Calculated properties

## HfO2 (amorphous, 6.7 surface OH per nm²), surface Hf atom (bonded to 6 O, and to I of the adsorbate; 3.2 Å below the adsorbate-free surface's top heavy atom) beside reacted HI (split into I (on Hf) and H (on O)), θ = 0.84 nm⁻²
PBEsol ΔSCF on r2SCAN+rVV10 geometries results
remark: its lab check passed, but had no case like this; one small patch, and a learned potential made the glass; other products may be lower; less sure for a transition metal in a compound
Hf 4f7/2 core-level shift with respect to the substrate line: 0.22 eV

## α-cristobalite SiO2(101) with 4.9 single silanols per nm², Hf atom (in CHCl2HfO2; bonded to 2 O and 2 Cl, and to 2 O of the surface) of the adsorbed product of the step O-HfCl3* + HCOOH → O-HfCl2(O2CH)* + HCl (earlier: HfCl4 binds at O-H and loses Cl as HCl), coverage 0.61 per nm²
r2SCAN ΔSCF on r2SCAN+rVV10 geometries results
remark: not checked against measurements; the product may have lower forms; less sure for a transition metal in a compound
Hf 4f7/2 core-level shift with respect to Hf bound to 4 Cl atoms in gaseous HfCl4: -0.89 eV
Hf 4f7/2 BE shift, initial-state part (reference: Hf bonded to 4 Cl in gas-phase HfCl4): -0.36 eV
final-state contribution to the Hf 4f7/2 core-level shift relative to Hf bonded to 4 Cl in gas-phase HfCl4: -0.53 eV

## clean CoSi2(111) with the surface stacking sequence Si/Co/Si, Hf atom (bonded to 4 N, and to 3 Co of the surface) of intact adsorbed Hf(NMe2)4, θ = 0.91 nm⁻²
RPBE ΔSCF on r2SCAN+rVV10 geometries results
remark: not checked against measurements; less sure for a transition metal in a compound
core-level Hf 4f7/2 binding-energy shift (relative to Hf bonded to 4 N in gaseous Hf(NMe2)4, after adding the adsorbate-free surface's work function): 0.74 eV

## clean (0001) surface of ruthenium, Hf atom (in C11H13Hf; bonded to H and 11 C, and to 2 Ru of the surface) of reacted HfCp2Me2 (split into C11H13Hf (on Ru) and CH3 (on Ru)), θ = 0.99 nm⁻²
PBEsol ΔSCF on r2SCAN+rVV10 geometries results
remark: not checked against measurements; other products may be lower; less sure for a transition metal in a compound
core-level Hf 4f7/2 binding-energy shift (relative to Hf bonded to 12 C in gaseous HfCp2Me2, after adding the adsorbate-free surface's work function): -0.20 eV

## O/TiN(111) (1 ML in bulk-continuation N sites, 1/3 of the O present as OH), Hf atom (bonded to 4 O, and to O of the surface) of intact adsorbed Hf(OMe)4, θ = 1.08 nm⁻²
PBEsol ΔSCF on r2SCAN+rVV10 geometries results
remark: not checked against measurements; an idealized termination; the hole is probably overscreened in this small cell; less sure for a transition metal in a compound
core-level Hf 4f7/2 binding-energy shift (relative to Hf bonded to 4 O in gaseous Hf(OMe)4, after adding the adsorbate-free surface's work function): -1.03 eV

## β-Si3N4 (0001) facet functionalized with NH2 at 6.0/nm² and NH at 6.0/nm², Hf atom (in C6H18HfN3; bonded to 3 N, and to 2 N of the surface) of the adsorbed product of the step N-Hf(NEtMe)3* + NH3 → N-Hf(NH2)(NEtMe)2* + HNEtMe (earlier: Hf(NEtMe)4 binds at N-H and loses NEtMe as HNEtMe), θ = 0.67 nm⁻²
HSE06 ΔSCF on r2SCAN+rVV10 geometries results
remark: not checked against measurements; the product may have lower forms; less sure for a transition metal in a compound
chemical shift of the Hf 4f7/2 binding energy relative to hafnium bonded to 4 nitrogen atoms in gaseous tetrakis(ethylmethylamido)hafnium: -1.02 eV

## clean (111) surface of copper, Hf atom (in Cl3Hf; bonded to 3 Cl, and to Cu of the surface) of the adsorbed product of the step HfCl4 → HfCl3* + Cl*, θ = 1.14 nm⁻²
RPBE ΔSCF on r2SCAN+rVV10 geometries results
remark: not checked against measurements; the product may have lower forms; less sure for a transition metal in a compound
Hf 4f7/2 chemical shift from hafnium bonded to 4 Cl in the free HfCl4 molecule, vacuum-referenced by adding the adsorbate-free surface's work function: -3.35 eV

## clean (110) surface of tungsten, Hf atom (in C6H18HfN3; bonded to 3 N, and to 2 W of the surface) of the adsorbed product of the step Hf(NMe2)4 → Hf(NMe2)3* + NMe2*, θ = 0.88 nm⁻²
RPBE ΔSCF on r2SCAN+rVV10 geometries results
remark: not checked against measurements; the product may have lower forms; less sure for a transition metal in a compound
core-level Hf 4f7/2 binding-energy shift (relative to Hf bonded to 4 N in gaseous Hf(NMe2)4, after adding the adsorbate-free surface's work function): -0.54 eV